GGA-PBEsol run on TlO3Cl (No. 160), Va_{Cl}^×, periodic cell with 35 atoms finished: net spin magnetisation per cell = 0.999 μ_B
SevenNet-l3i5 (machine-learned potential) run on TaNb3Ni4Pt4 (No. 25) finished: elastic-constant Debye temperature TD = 201.6 K
HSE run on (110)-oriented L21 TiRu2Si surface, thickness t = 18.9 Å (remark: doubtful: it includes the strain energy of another functional's geometry) finished: specific surface energy = 2.97 J/m^2
HSE run on CaRh2GaGe (I4mm), (100) surface, 4.2 Å film finished: electronic density of states near the Fermi level (within about 0.2 eV) = 0.570 states/eV per atom